Simulation summary

Formula; Symmetry; Method; net magnetic moment μ [μB/atom]
Ag3SF2; Immm, #71; DFT-r2SCAN; 0.0